{"formula": "LaRh2B2C", "sg": "#139", "xc": "r²SCAN", "volume per atom [Å³/atom]": 13.0}
{"formula": "Zn4S2SeTe", "sg": "#8", "case": "constrained to the Sn4S2SeTe lattice", "xc": "optB86b-vdW", "theoretical E_gap [eV]": 0.70}
{"formula": "Ca2Al2Se5", "sg": "P-3m1", "xc": "DD-r2SCANH", "theoretical direct gap Eg,dir [eV]": 2.446}
{"formula": "CsAgC2", "sg": "#123", "xc": "rev-vdW-DF2", "arithmetic mean of the Voigt and Reuss shear moduli [GPa]": 11.61, "Young's modulus (Voigt–Reuss–Hill average) [GPa]": 30.25, "c11 [GPa]": 23.09, "c12 [GPa]": 13.89, "c13 [GPa]": 0.73}
{"formula": "InAl2BP4", "sg": "#38", "xc": "BEEF-vdW", "E_f [eV per atom]": -0.22}
{"formula": "MnAgAu2S4", "sg": "#121", "xc": "LDA", "remark": "doubtful: it includes the strain energy of another functional's geometry", "E_f [eV per atom]": -0.14}
{"formula": "WS2O", "sg": "#191", "xc": "r2SCAN+SOC", "theoretical E_gap [eV]": 0.00}
{"formula": "GdScO2", "sg": "#166", "case": "P = 8 GPa", "xc": "PBEsol", "highest spin magnetic moment among all atomic sites [μB]": 6.828}
{"formula": "Rb2FeRuO6", "sg": "R3m", "xc": "PBEsol+DMFT", "largest paramagnetic-state d-shell local moment at long times [μB]": 1.678, "highest instantaneous on-site magnetic moment of the d electrons [μB]": 2.281}
{"formula": "Sc3RuLi2", "sg": "P4/mmm", "xc": "LDA", "N(E) within ~0.4 eV of EF [states/eV per atom]": 0.970, "highest spin magnetic moment among all atomic sites [μB]": 0.001}
{"formula": "CsMgAgTe2", "sg": "Cmme", "xc": "r²SCAN", "remark": "without LO-TO splitting", "highest-frequency Γ mode without LO–TO splitting [cm-1]": 290}
{"formula": "Pb5S3Se2", "sg": "#166", "xc": "PBEsol", "remark": "without LO-TO splitting", "highest-frequency Γ mode without LO–TO splitting [cm-1]": 227}